crystal, symmetry, theory, enthalpy of formation [eV/atom]
tetragonal ordered Hf0.5Zr0.25Ti0.25O2, "I-42m, no. 121", r2SCAN, -3.7